Within optB88-vdW//rev-vdW-DF2, the CH3N(C)CH2CNCH* + O* → CH3N(C)CH2CNC* + OH* step on the (111) surface of Ni (remark: the same calculation in rev-vdW-DF2 missed its lab check) is found to have a transition-state energy relative to the separately adsorbed reactants of 1.32 eV. Within rev-vdW-DF2//r²SCAN+rVV10, the removal of one surface atom as GaCl3(g) on amorphous InGaZnO4 with OH (rearranged, 6.9 HCl adsorbed per nm²) (1.16 nm² slab cell) (remark: not checked against measurements; a rebuilt layer, which a real surface needn't reach; an upper bound; one patch of a glass that a learned potential made) is found to have a removal energy at the easiest site found, with any ligands taken from the surface of 4.01 eV. Within rev-vdW-DF2 on r²SCAN+rVV10 geometries, the reaction Al-O + NH3 → Al-NH2 + H-O of one molecule with one Al-O bond in HfAl2O5 (amorphous) (site-averaged over 3 representative bonds) (remark: barely checked against measurements; a learned potential made the glass; probably about 0.2 eV too low, to judge by coupled cluster on molecules; the search is unsure in glasses with a metal; at some sites the attacked bond doesn't fully break; at some sites a higher saddle may lie on the way) is found to have a barrier height ΔE‡ relative to the infinitely separated molecule and glass of 2.96 eV. Within RPBE on rescaled rev-vdW-DF2 geometries, one B atom replacing one Al atom 1.1 Å under the Al-terminated (110) face of Al3Ti (B displaced from the lattice site after relaxation) (remark: the same calculation in rev-vdW-DF2 missed its lab check on pure metals) is found to have a substitutional impurity formation energy (μ_B set by gaseous BH3 minus 3/2 H2, μ_Al by bulk solid Al) of 1.26 eV and a segregation energy relative to the equivalent site 4.0 Å below the surface (negative if this site is favored) of 0.62 eV.